{"compound": "W2C", "space_group": "P-31m, no. 162", "system": "Sn diffusion via vacancies, W-substitutional, in a pair with V_W, rich limits at Δμi = 0 or zero vacancy formation energy, whichever is reached first, without other compounds", "method": "optB86b-vdW on r²SCAN geometries", "remark": "the same calculation in r2SCAN missed its lab check; diffusion in real samples may be far faster", "Q with thermal equilibrium vacancies (W-rich limit) [eV]": 3.99, "Q with thermal equilibrium vacancies (C-rich limit) [eV]": 3.91}
{"compound": "ZrN", "space_group": "Fm-3m, no. 225", "system": "In diffusion via vacancies, N-substitutional, in a pair with V_N, rich limits at Δμi = 0 or zero vacancy formation energy, whichever is reached first, without other compounds", "method": "r2SCAN meta-GGA", "remark": "this method missed its lab check; diffusion in real samples may be far faster", "Q with thermal equilibrium vacancies (Zr-rich limit) [eV]": 2.96, "Q with thermal equilibrium vacancies (N-rich limit) [eV]": 5.18}
{"compound": "Ni2Al3", "space_group": "P-3m1, no. 164", "system": "Nb diffusion via vacancies, Ni-substitutional, in a pair with V_Ni, rich limits at Δμi = 0 or zero vacancy formation energy, whichever is reached first, without other compounds", "method": "optB86b-vdW on r²SCAN geometries", "remark": "the same calculation in r2SCAN missed its lab check; may not be converged with the cell's size; an upper bound; diffusion in real samples may be far faster", "Q with thermal equilibrium vacancies (Ni-rich limit) [eV]": 2.81, "Q with thermal equilibrium vacancies (Al-rich limit) [eV]": 1.27}
{"compound": "Ti2AlC", "space_group": "P6_3/mmc, no. 194", "system": "Au diffusion via vacancies, substitutional on the Al site, paired with V_Al", "method": "PBEsol on r²SCAN geometries", "remark": "the same calculation in r2SCAN missed its lab check; diffusion in real samples may be far faster", "equilibrium-vacancy diffusion activation energy with μ_Al set to bulk Al [eV]": 3.74}
{"compound": "Os", "space_group": "P6_3/mmc, no. 194", "system": "Cr diffusion via vacancies, substitutional on the Os site, paired with V_Os", "method": "PBEsol on r²SCAN geometries", "remark": "the same calculation in r2SCAN missed its lab check on differences between solutes", "intrinsic diffusion activation energy (equilibrium vacancies) [eV]": 6.57, "Q at fixed vacancy concentration [eV]": 3.09}
{"compound": "ZrC", "space_group": "Fm-3m", "system": "Os migration by the vacancy mechanism, on C's site, paired with a vacancy of C, rich limits set by the pure elements or spontaneous vacancies, ignoring other compounds", "method": "RPBE on r²SCAN geometries", "remark": "the same calculation in r2SCAN missed its lab check; diffusion in real samples may be far faster", "Q with thermal equilibrium vacancies (Zr-rich limit) [eV]": 1.32, "Q with thermal equilibrium vacancies (C-rich limit) [eV]": 2.20}
{"compound": "RuAl", "space_group": "Pm-3m, no. 221", "system": "Ga diffusion via vacancies, Al-substitutional, in a pair with V_Al, rich limits at Δμi = 0 or zero vacancy formation energy, whichever is reached first, without other compounds", "method": "r2SCAN meta-GGA", "remark": "this method missed its lab check; a structure wasn't relaxed in its final electronic state; an upper bound; the vacancy wasn't relaxed in its final electronic state; diffusion in real samples may be far faster", "Q with thermal equilibrium vacancies (Ru-rich limit) [eV]": 5.60, "Q with thermal equilibrium vacancies (Al-rich limit) [eV]": 7.03}
{"compound": "TiSi2", "space_group": "Cmcm, no. 63", "system": "Be diffusion via vacancies, on the Si site, paired with a V_Si, axes a < c < b, rich limits from the pure elements or spontaneous vacancy formation, competing phases ignored", "method": "RPBE on r²SCAN geometries", "remark": "the same calculation in r2SCAN missed its lab check; diffusion in real samples may be far faster", "Q with thermal equilibrium vacancies (Ti-rich limit) [eV]": 1.25, "Q with thermal equilibrium vacancies (Si-rich limit) [eV]": 1.94}